DFT results

[optB88-vdW//rev-vdW-DF2] the reaction WO2* → WO* + O* on Si-terminated tetragonal WSi2(112) precovered with 12.1 O per nm², 1.24 nm² cell (remark: the same calculation in rev-vdW-DF2 missed its lab check on clean surfaces' barriers; the surface itself rearranges; the layer rearranges into a higher form than its reference, and a lower one may exist; may include a further rebuilding of the surface; any barrier to entering the layer is left out; no saddle, and the path may rise further): energy of the proposed path's top relative to the gas-phase reactant = -2.77 eV
[optB88-vdW//rev-vdW-DF2] reaction Ir(C2H4)2(acac)* → Ir(CH3C(O)CC(CH3)O)(C2H4)2* + H* on Ir(111) precovered with 5.0 C2H5 per nm², 1.61 nm² cell, acac: acetylacetonate (remark: the same calculation in rev-vdW-DF2 missed its lab check on clean surfaces' barriers; the barrier may be far too high, as the top wasn't joined to the reactant; any barrier to entering the layer is left out; no saddle, as the path falls straight to the products): energy of the proposed path's top relative to the gas-phase reactant = 1.80 eV
[r²SCAN+rVV10//rev-vdW-DF2] Mo(C6H6)2* → Mo(C6H6)* + C6H6* on Mo(321) precovered with 10.8 H atoms/nm², 1.67 nm² surface supercell (remark: the same calculation in rev-vdW-DF2 missed its lab check on clean surfaces' barriers; no saddle, and the path may rise further): energy of the proposed path's top relative to the gas-phase reactant = -3.37 eV
[optB88-vdW//rev-vdW-DF2] the reaction MoF5* → MoF4* + F* on Si-terminated tetragonal MoSi2(112) precovered with 16.9 Si per nm², 1.24 nm² cell (remark: the same calculation in rev-vdW-DF2 missed its lab check on clean surfaces' barriers; the layer has a lower arrangement that the search missed; the surface itself rearranges; counts from the reactant's rearranged layer; no saddle, as the path falls straight to the products): energy of the proposed path's top relative to the gas-phase reactant = -2.03 eV
[optB88-vdW//rev-vdW-DF2] SiH2Cl2* → SiH2Cl* + Cl* step on Si-terminated TaSi2(10-12) at a CH3 precoverage of 7.9 nm⁻², 1.53 nm² surface supercell (remark: the same calculation in rev-vdW-DF2 missed its lab check on clean surfaces' barriers; the layer has a lower arrangement that the search missed; the surface itself rearranges; the layer rearranges into a higher form than its reference, and a lower one may exist; the barrier may be far too high, as the top wasn't joined to the reactant; no saddle, as the path falls straight to the products; further bonds break past the saddle): energy of the proposed path's top relative to the gas-phase reactant = 1.97 eV
[optB88-vdW//rev-vdW-DF2] the reaction Ni(CH2CHCH2)(Cp)* → Ni(CH2CHCH2)* + (Cp)* on Ni-terminated δ-Ni2Si(100) (axes b < a < c) precovered with 5.7 CH3 per nm², 1.05 nm² cell (remark: the same calculation in rev-vdW-DF2 missed its lab check on clean surfaces' barriers; the layer rearranges into a higher form than its reference, and a lower one may exist; any barrier to entering the layer is left out; no saddle, and the path may rise further): energy of the proposed path's top relative to the gas-phase reactant = -0.19 eV
[r²SCAN+rVV10//rev-vdW-DF2] reaction Co(Me-amd)2* → Co(Me-amd)* + Me-amd* on Si-terminated CoSi2(111) precovered with 5.4 CH3 per nm², 1.49 nm² cell, Me-amd: N,N'-dimethylacetamidinate (remark: the same calculation in rev-vdW-DF2 missed its lab check on clean surfaces' barriers; the barrier may be far too high, as the path may not begin at the reactant's lowest pose; the surface itself rearranges; the barrier may be far too high, as the top wasn't joined to the reactant; no saddle, as the path falls straight to the products; may be bound too weakly, as this method favours another spin): energy of the proposed path's top relative to the gas-phase reactant = -2.61 eV
[r²SCAN+rVV10//rev-vdW-DF2] reaction Ti(N(CH3)2)2Cl2* → Ti(N(CH3)2)Cl2* + N(CH3)2* on Al-terminated Al3Ti(110) precovered with 17.1 Al per nm², 1.4 nm² surface supercell (remark: the same calculation in rev-vdW-DF2 missed its lab check on clean surfaces' barriers; no saddle was found on the path): energy of the proposed path's top relative to the gas-phase reactant = -0.70 eV, energy of the proposed path's top less that on the clean surface, both relative to the gas = 0.90 eV
[optB88-vdW//rev-vdW-DF2] reaction Ti(N(CH3)2)3(Cp)* → Ti(CH3NCH2)(N(CH3)2)2(Cp)* + H* on Si-terminated C54-TiSi2(111) precovered with 13.2 H per nm², 1.82 nm² surface supercell (remark: the same calculation in rev-vdW-DF2 missed its lab check on clean surfaces' barriers; the layer has a lower arrangement that the search missed; the surface itself rearranges; counts from the reactant's rearranged layer; the top may be too high, as its layer is in a higher form than the reactant's; the search may have missed a lower arrangement of the layer; may include a further rebuilding of the surface; no saddle, and the path may rise further): energy of the proposed path's top relative to the gas-phase reactant = 0.19 eV
[rev-vdW-DF2] HI* dissociation step to H* + I* on RhAl(110), Al/Rh termination, 7.9 P per nm² precoverage, 1.01 nm² surface supercell (remark: this method missed its lab check on clean surfaces' barriers; the layer has a lower arrangement that the search missed; the search may have missed a lower arrangement of the layer; no saddle, as the path falls straight to the products; a reactant or product has no intact minimum): energy of the proposed path's top relative to the gas-phase reactant = -0.47 eV
[optB88-vdW//rev-vdW-DF2] breakdown of RhCl(PF3)2 already adsorbed on rhodium (211) into RhCl(PF3)* and PF3* (remark: the same calculation in rev-vdW-DF2 missed its lab check; it probably has a faster way to split; no saddle, as the path falls straight to the products): energy of the proposed path's top relative to the gas-phase reactant = -4.01 eV
[r²SCAN+rVV10//rev-vdW-DF2] elementary step AlCl3* → AlCl2* + Cl* on the Cl-precovered (8.6 per nm²) Al-terminated Al3Ta(110) surface, 1.4 nm² surface supercell (remark: the same calculation in rev-vdW-DF2 missed its lab check on clean surfaces' barriers; the layer has a lower arrangement that the search missed; the barrier may be far too high, as the path may not begin at the reactant's lowest pose; the surface itself rearranges; may include a further rebuilding of the surface; no saddle, and the path may rise further): energy of the proposed path's top relative to the gas-phase reactant = 0.96 eV
[r²SCAN+rVV10//rev-vdW-DF2] elementary step PtF6* → PtF5* + F* on the Si-precovered (15.8 per nm²) Si-terminated PtSi(011) surface, axes b < a < c, 1.58 nm² surface supercell (remark: the same calculation in rev-vdW-DF2 missed its lab check on clean surfaces' barriers; the surface itself rearranges; the layer rearranges into a lower form than its reference; the search may have missed a lower arrangement of the layer; no saddle, as the path falls straight to the products; a reactant or product has no intact minimum; further bonds break past the saddle): energy of the proposed path's top relative to the gas-phase reactant = -8.03 eV
[RPBE//rev-vdW-DF2] I2(a) → 2 I(a) over W(110) (remark: no saddle, as the path falls straight to the products; a reactant or product has no intact minimum): energy of the proposed path's top relative to the gas-phase reactant = -1.68 eV